{"compound": "orthorhombic PdGe", "space_group": "Pnma, No. 62", "system": "glide by [100] on the (010) slip plane, 1.78 Å gap between the atomic planes sheared past each other, unit cell with b < a < c", "method": "RPBE on r2SCAN geometries", "remark": "not checked against measurements", "unstable stacking fault energy (relaxed only along the normal) [mJ/m²]": 1008}
{"compound": "hexagonal MoC", "space_group": "P-6m2, No. 187", "system": "1/3[2-1-10](01-11) slip", "method": "RPBE on r2SCAN geometries", "remark": "not checked against measurements", "unstable stacking fault energy (also relaxed sideways) [mJ/m²]": 2166}
{"compound": "cubic InAs", "space_group": "F-43m, No. 216", "system": "1/6[11-2](111) slip, glide-set plane, p-type with a carrier density of 2×10²⁰ cm^-3", "method": "LDA on r2SCAN geometries", "remark": "not checked against measurements", "unstable stacking fault energy (relaxed only along the normal) [mJ/m²]": 1041, "fault energy after the whole slip (relaxed only along the normal) [mJ/m²]": 34.2}
{"compound": "cubic RhAl", "space_group": "Pm-3m, No. 221", "system": "glide by [001] on the (110) slip plane, εxx = εyy = +2%, with x and y in the plane", "method": "LDA on r2SCAN geometries", "remark": "not checked against measurements", "unstable stacking fault energy (relaxed only along the normal) [mJ/m²]": 1547}
{"compound": "cubic Ru", "space_group": "Fm-3m, No. 225", "system": "1/6[11-2](111) slip, 3% tensile strain normal to the plane, including the work done against the constant normal stress", "method": "PBEsol on r2SCAN geometries", "remark": "not checked against measurements", "unstable stacking fault energy (relaxed only along the normal) [mJ/m²]": 511, "fault energy after the whole slip (relaxed only along the normal) [mJ/m²]": -408}
{"compound": "CdS", "space_group": "P63mc", "system": "slip by 1/3[1-100] on (0001), in the glide set", "method": "HSE06 on r2SCAN geometries", "remark": "not checked against measurements", "unstable stacking fault energy (relaxed only along the normal) [mJ/m²]": 603, "fault energy after the whole slip (relaxed only along the normal) [mJ/m²]": 14.6}
{"compound": "cubic Mo", "space_group": "Im-3m, No. 229", "system": "1/2[1-11](110) slip, ε∥ = −2% (biaxial, in-plane, tension positive)", "method": "LDA on r2SCAN geometries", "remark": "not checked against measurements", "unstable stacking fault energy (relaxed only along the normal) [mJ/m²]": 1410}
{"compound": "hexagonal V₂AlC", "space_group": "P6₃/mmc, No. 194", "system": "1/3[11-20](0001) slip, glide plane in the 2.16 Å interlayer gap", "method": "r2SCAN meta-GGA", "remark": "not checked against measurements; this method probably overstates the magnetism", "unstable stacking fault energy (relaxed only along the normal) [mJ/m²]": 1783, "fraction of the slip at the energy's maximum (relaxed only along the normal)": 0.5, "greatest restoring stress (relaxed only along the normal) [GPa]": 19.66}
{"compound": "cubic BN", "space_group": "F-43m, No. 216", "system": "1/2[1-10](111) slip, shuffle-type slip, 2×10²⁰ h⁺/cm³ of free carriers", "method": "HSE06 on r2SCAN geometries", "remark": "not checked against measurements", "unstable stacking fault energy (relaxed only along the normal) [mJ/m²]": 7730}
{"compound": "cubic ZnTe", "space_group": "F-43m, No. 216", "system": "1/2[1-10](111) slip, on the shuffle plane, slip plane compressed equibiaxially by 2%", "method": "LDA on r2SCAN geometries", "remark": "not checked against measurements", "unstable stacking fault energy (also relaxed sideways) [mJ/m²]": 638}
{"compound": "cubic SiC", "space_group": "F-43m, No. 216", "system": "1/2[1-10](110) slip", "method": "HSE06 on r2SCAN geometries", "remark": "not checked against measurements", "unstable stacking fault energy (relaxed only along the normal) [mJ/m²]": 5467}
{"compound": "cubic GaAs", "space_group": "F-43m, No. 216", "system": "1/2[1-10](111) slip, on the shuffle plane, slip plane stretched equibiaxially by 2%", "method": "HSE06 on r2SCAN geometries", "remark": "not checked against measurements; the cell has little or no gap", "unstable stacking fault energy (also relaxed sideways) [mJ/m²]": 1280}
{"compound": "cubic NiAl", "space_group": "Pm-3m, No. 221", "system": "glide by [001] on the (110) slip plane, εzz = −3% (z ∥ plane normal), enthalpy at the corresponding fixed σzz", "method": "RPBE on r2SCAN geometries", "remark": "not checked against measurements", "unstable stacking fault energy (relaxed only along the normal) [mJ/m²]": 1539}
{"compound": "cubic Al₃Sc", "space_group": "Pm-3m, No. 221", "system": "1/2[1-10](111) slip, slip between atomic layers 2.43 Å apart, 3% tension along the plane normal, energies as enthalpies at fixed normal stress", "method": "PBEsol on r2SCAN geometries", "remark": "not checked against measurements", "unstable stacking fault energy (also relaxed sideways) [mJ/m²]": 554}
{"compound": "WSi2", "space_group": "I4/mmm", "system": "slip by [100] on (011), between atomic planes 0.96 Å apart, under 3% compressive strain along the plane's normal, counting the work against that constant stress", "method": "LDA on r2SCAN geometries", "remark": "not checked against measurements", "unstable stacking fault energy (relaxed only along the normal) [mJ/m²]": 2696}
{"compound": "cubic InSb", "space_group": "F-43m, No. 216", "system": "1/2[1-10](111) slip, on the shuffle plane, slip plane stretched equibiaxially by 2%", "method": "HSE06 on r2SCAN geometries", "remark": "not checked against measurements; the cell has little or no gap", "unstable stacking fault energy (also relaxed sideways) [mJ/m²]": 745}